Computed values

an unsupported (101) nanosheet comprising 6 cationic layers of t-ZrO2 (P42/nmc) (indexed on a 3.6 × 3.6 × 5.2 Å cell, bare, doped with 1 Nb for Zr and 1 N for O per 45 Å² cell, dopants in the second cation layer) was studied in r2SCAN+rVV10 (remark: this method missed its lab check), where its segregation energy from the film center, negative if favorable equals -0.114 eV per Nb.